1. Fe3CoNi2Sn6 (Cmmm): MACE-MPA-0 (machine-learned potential) GH 56.31 GPa, Hill-averaged Young's modulus 144.3 GPa, highest Gamma-point phonon wavenumber of the calculated cell 225.8 cm-1, enthalpy of mixing ΔH_mix from the P6/mmm end members FeCoSn2 and FeNiSn2 2.628 meV atom⁻¹
2. Cd2Hg3ZnSe6 (Cm, No. 8): PET-MAD-S 1.6 (machine-learned potential) GH 15.19 GPa, Hill-averaged Young's modulus 41.28 GPa, isotropic Poisson ratio (VRH) 0.359
3. Ba4Zr2SnPbO12 (I4/mmm, No. 139): SevenNet-0 (machine-learned potential) GH 77.31 GPa, Hill-averaged Young's modulus 194.1 GPa, highest Gamma-point phonon wavenumber of the calculated cell 740.9 cm-1, enthalpy of mixing ΔH_mix from the P4/mmm end members Ba2ZrSnO6 and Ba2ZrPbO6 2.413 meV atom⁻¹
4. YSbO4 (P2/c): MACE-MPA-0+D3(BJ) (machine-learned potential) GH 68.07 GPa, Hill-averaged Young's modulus 171.7 GPa, highest Gamma-point phonon wavenumber of the calculated cell 723.0 cm-1, isotropic Poisson ratio (VRH) 0.261, longitudinal wave velocity of the polycrystalline aggregate 5.962 km s⁻¹, polycrystalline transverse sound velocity 3.390 km s⁻¹
5. W4Se5Te3 (P3m1, No. 156): optB88-vdW GH 29.66 GPa, Hill-averaged Young's modulus 72.71 GPa, elastic stiffness coefficient c11 158.0 GPa, elastic stiffness coefficient c12 34.72 GPa
6. NaLiH2 (P4/mmm, No. 123): PET-OMAD-S (machine-learned potential) GH 23.56 GPa, Hill-averaged Young's modulus 57.94 GPa, enthalpy of mixing ΔH_mix from the Fm-3m end members LiH and NaH 65.51 meV atom⁻¹
7. Mg3CdHg2Zn2Te8 (C2): PET-OMat-S+D3(BJ) (machine-learned potential) GH 14.17 GPa, Hill-averaged Young's modulus 38.04 GPa, highest Gamma-point phonon wavenumber of the calculated cell 271.5 cm-1, enthalpy of mixing ΔH_mix from the I-4 end members Cd2HgZnTe4 and Mg2HgZnTe4 -0.299 meV atom⁻¹, isotropic Poisson ratio (VRH) 0.342, longitudinal wave velocity of the polycrystalline aggregate 3.258 km s⁻¹
8. Na4Br3Cl (Pm-3m): PBE GH 11.77 GPa, Hill-averaged Young's modulus 29.58 GPa, enthalpy of mixing ΔH_mix from the Fm-3m end members NaCl and NaBr 7.955 meV atom⁻¹, isotropic Poisson ratio (VRH) 0.257, longitudinal wave velocity of the polycrystalline aggregate 3.530 km s⁻¹, polycrystalline transverse sound velocity 2.019 km s⁻¹
9. Cs3TaO8 (I-42m): LDA GH 14.20 GPa, Hill-averaged Young's modulus 38.07 GPa, elastic stiffness coefficient c11 81.97 GPa, elastic stiffness coefficient c12 32.67 GPa, elastic stiffness coefficient c13 20.14 GPa, elastic stiffness coefficient c33 57.65 GPa
10. TaSiC2 (P3m1): SevenNet-l3i5 (machine-learned potential) GH 67.45 GPa, Hill-averaged Young's modulus 181.5 GPa, elastic stiffness coefficient c11 305.2 GPa, elastic stiffness coefficient c12 128.3 GPa, elastic stiffness coefficient c13 148.6 GPa, elastic stiffness coefficient c33 304.4 GPa
11. In3Ga5N8 (P3m1, No. 156): PET-OMat-S (machine-learned potential) GH 78.45 GPa, Hill-averaged Young's modulus 199.0 GPa, elastic stiffness coefficient c11 251.7 GPa, elastic stiffness coefficient c12 90.08 GPa, elastic stiffness coefficient c13 76.99 GPa, elastic stiffness coefficient c33 299.4 GPa
12. Hg2AsI (R3m, No. 160): PET-MAD-S 1.6 (machine-learned potential) GH 7.62 GPa, Hill-averaged Young's modulus 20.89 GPa, elastic stiffness coefficient c11 54.24 GPa, elastic stiffness coefficient c12 31.42 GPa, elastic stiffness coefficient c13 10.14 GPa, elastic stiffness coefficient c33 39.99 GPa
13. germanium (Ge): PET-OMat-S (machine-learned potential) GH 41.93 GPa, Hill-averaged Young's modulus 100.5 GPa, elastic stiffness coefficient c11 95.93 GPa, elastic stiffness coefficient c12 35.32 GPa, elastic stiffness coefficient c44 52.11 GPa, isotropic Poisson ratio (VRH) 0.198 [experiment: shear modulus = 54.6 GPa, Young's modulus = 138 GPa, C11 = 128.53 GPa (single crystal, 293 K, high purity), C12 = 48.3 GPa (single crystal, 298 K, adiabatic), C44 = 67.7 GPa (diamond structure, 298 K), Poisson's ratio = 0.27 (diamond, 300 K)]
14. WMoN2 (Pmm2, No. 25): PET-OMAD-S (machine-learned potential) GH 118.8 GPa, Hill-averaged Young's modulus 319.3 GPa
15. Fe2PtNi (Pmmm, No. 47): EAM (force field) GH 42.70 GPa, Hill-averaged Young's modulus 118.0 GPa
16. SnSiO4 (C2221, No. 20): PBEsol GH 15.83 GPa, Hill-averaged Young's modulus 31.54 GPa, isotropic Poisson ratio (VRH) -0.004, longitudinal wave velocity of the polycrystalline aggregate 2.972 km s⁻¹, polycrystalline transverse sound velocity 2.105 km s⁻¹
17. rocksalt tin telluride: PBEsol GH 31.80 GPa, Hill-averaged Young's modulus 77.80 GPa, elastic stiffness coefficient c11 139.0 GPa, elastic stiffness coefficient c12 0.75 GPa, elastic stiffness coefficient c44 17.77 GPa [experiment: shear modulus = 19.7 GPa (ultrasonic pulse echo), Young's modulus = 51.2 GPa (ultrasonic pulse echo), C11 = 112.5 GPa (298 K), C12 = 2.1 GPa (cubic, 293 K), C44 = 11.33 GPa (rock salt, 300 K)]
18. Ga6As2SbP3 (Cm, No. 8): MACE-MPA-0+D3(BJ) (machine-learned potential) GH 36.25 GPa, Hill-averaged Young's modulus 93.83 GPa, highest Gamma-point phonon wavenumber of the calculated cell 355.6 cm-1, enthalpy of mixing ΔH_mix from the Cmc21 end members Ga3AsSb2 and Ga3AsP2 19.05 meV atom⁻¹
19. Pt3AuAg (P-1): PET-OMat-S (machine-learned potential) GH 39.49 GPa, Hill-averaged Young's modulus 110.2 GPa, highest Gamma-point phonon wavenumber of the calculated cell 183.3 cm-1, enthalpy of mixing ΔH_mix from the C2/m end members Au4Ag and Pt4Ag 25.79 meV atom⁻¹
20. VWSi (P-62m): PET-OMat-S (machine-learned potential) GH 94.38 GPa, Hill-averaged Young's modulus 247.2 GPa, elastic stiffness coefficient c11 361.0 GPa, elastic stiffness coefficient c12 171.8 GPa, elastic stiffness coefficient c13 144.1 GPa, elastic stiffness coefficient c33 312.8 GPa
21. TiGe2O6 (C2): MACE-MPA-0 (machine-learned potential) GH 19.80 GPa, Hill-averaged Young's modulus 46.78 GPa, highest Gamma-point phonon wavenumber of the calculated cell 862.0 cm-1, enthalpy of mixing ΔH_mix from the P3221 end members GeO2 and TiO2 -8.201 meV atom⁻¹, isotropic Poisson ratio (VRH) 0.181, longitudinal wave velocity of the polycrystalline aggregate 3.946 km s⁻¹
22. FePt2Hg (P4/mmm): SevenNet-0 (machine-learned potential) GH 13.40 GPa, Hill-averaged Young's modulus 38.88 GPa, elastic stiffness coefficient c11 204.7 GPa, elastic stiffness coefficient c12 139.3 GPa, elastic stiffness coefficient c13 116.9 GPa, elastic stiffness coefficient c33 121.3 GPa
23. cubic cesium lead fluoride: PET-MAD-S 1.6 (machine-learned potential) GH 16.72 GPa, Hill-averaged Young's modulus 44.44 GPa, elastic stiffness coefficient c11 93.76 GPa, elastic stiffness coefficient c12 17.98 GPa, elastic stiffness coefficient c44 8.97 GPa, isotropic Poisson ratio (VRH) 0.329
24. MgCd5S3Te3 (Pm, No. 6): MACE-MPA-0 (machine-learned potential) GH 14.01 GPa, Hill-averaged Young's modulus 37.71 GPa, isotropic Poisson ratio (VRH) 0.346